titanium nitride (TiN) (space group Fm-3m, no. 225), open-type step running in the [11-2] direction on the (111) facet with nitrogen termination, unreconstructed single-layer step, from vicinal (375) with terrace width 7.4 Å, most stable edge termination in PBEsol at midpoint chemical potentials, its lowest-coordinated atom being 3-fold coordinated N, deficient by 1 N per period relative to the bulk and terraces by LDA on rescaled PBEsol geometries (remark: the same calculation in r2SCAN+rVV10 missed its lab check; the unreconstructed terrace may be unstable against steps) -> step formation energy per period at chemical potentials midway between the elemental limits -1707 meV, formation energy per unit length of step edge (chemical potentials centered between the pure-element bounds) -333.4 meV/Å, step formation energy per period in the Ti-rich limit (μ_Ti of pure Ti) -3885 meV, step formation energy per period in the N-rich limit (μ_N of pure N) 471 meV
NiAl (space group Pm-3m), step along [1-10] on the (110) surface, unreconstructed, one layer high, from the vicinal (2 2 -1) surface with terraces 5.7 Å wide, lowest-energy edge termination in PBEsol at midway chemical potentials, whose least coordinated atom is Al with 7 neighbours, with 0.5 more Al atoms per period than the crystal and its terraces would have by PBEsol (remark: the same calculation in r2SCAN+rVV10 missed its lab check) -> step formation energy per period at chemical potentials midway between the elemental limits 501 meV, formation energy per unit length of step edge (chemical potentials centered between the pure-element bounds) 123.8 meV/Å, step formation energy per period in the Ni-rich limit (μ_Ni of pure Ni) 841 meV, step formation energy per period in the Al-rich limit (μ_Al of pure Al) 161 meV
Ru (space group P63/mmc), step along [-12-10] on the (10-10) surface, unreconstructed, terrace ending in a close pair of planes, one layer high, from the vicinal (40-41) surface with terraces 16.9 Å wide, lowest-energy edge termination in PBEsol, whose least coordinated atom is Ru with 8 neighbours by PBEsol (remark: the same calculation in r2SCAN+rVV10 missed its lab check) -> step energy per repeat unit along the edge 262 meV, formation energy per unit length of step edge 97.4 meV/Å
tungsten (W) (space group Im-3m, no. 229), surface step with line direction [1-10] on the (110) plane, one atomic layer in height, derived from (7 7 -2) without reconstruction, steps separated by terraces of width 11.1 Å by r2SCAN+rVV10 on rescaled PBEsol geometries (remark: this method missed its lab check) -> step energy per repeat unit along the edge 1100 meV, formation energy per unit length of step edge 245.5 meV/Å
nickel disilicide (NiSi2), B-steps, running along a close-packed direction with triangular microfacets, on the (111) surface, fluorite structure, unreconstructed, full Si-Ni-Si trilayer termination, stoichiometric single-layer step on vicinal (331), terrace width 7.7 Å, most stable edge in PBEsol at midpoint chemical potentials, lowest-coordinated edge atom 6-fold Ni by r2SCAN+rVV10 on rescaled PBEsol geometries (remark: this method missed its lab check) -> step energy per repeat unit along the edge 416 meV, formation energy per unit length of step edge 109.4 meV/Å
ruthenium aluminide (RuAl) (space group Pm-3m, no. 221), surface step with line direction [1-10] on the (110) plane, single-height unreconstructed steps separated by 14.9 Å terraces on (5 5 -1), edge termination ranked second in stability by PBEsol at the centre of the chemical potential window, lowest coordination number 7 on Ru, 0.5 Al atoms missing per period with respect to bulk and terraces by r2SCAN+rVV10 on rescaled PBEsol geometries (remark: this method missed its lab check; run without spin, though a magnetic state lies lower) -> step formation energy per period at chemical potentials midway between the elemental limits 1668 meV, formation energy per unit length of step edge (chemical potentials centered between the pure-element bounds) 395.8 meV/Å, step formation energy per period in the Ru-rich limit (μ_Ru of pure Ru) 1318 meV, step formation energy per period in the Al-rich limit (μ_Al of pure Al) 2019 meV
cobalt disilicide (CoSi2), B-steps, running along a close-packed direction with triangular microfacets, on the (111) surface, fluorite-type, no reconstruction, one-trilayer-high step from the (110) vicinal surface, 4.3 Å wide terraces with full Si-Co-Si termination, edge termination ranked third in stability by PBEsol at the midpoint of the chemical potential range, minimum coordination number 4 (on Co), Si-deficient by 1 atom per period with respect to the crystal and its terraces by LDA on rescaled PBEsol geometries (remark: the same calculation in r2SCAN+rVV10 missed its lab check) -> step formation energy per period at chemical potentials midway between the elemental limits 1837 meV, formation energy per unit length of step edge (chemical potentials centered between the pure-element bounds) 491.4 meV/Å, step formation energy per period in the Co-rich limit (μ_Co of pure Co) 1375 meV, step formation energy per period in the Si-rich limit (μ_Si of pure Si) 2299 meV
aluminum (Al) (space group Fm-3m, no. 225), {100}-microfaceted close-packed step (A step) on the (111) surface, one atomic layer in height, derived from (557) without reconstruction, steps separated by terraces of width 13.9 Å by LDA on rescaled PBEsol geometries (remark: the same calculation in r2SCAN+rVV10 missed its lab check) -> step energy per repeat unit along the edge 245 meV, formation energy per unit length of step edge 86.8 meV/Å
iridium (Ir) (space group Fm-3m, no. 225), surface step with line direction [010] on the (100) plane, one atomic layer in height, derived from (701) without reconstruction, steps separated by terraces of width 13.4 Å by PBEsol (remark: the same calculation in r2SCAN+rVV10 missed its lab check) -> step energy per repeat unit along the edge 535 meV, formation energy per unit length of step edge 139.5 meV/Å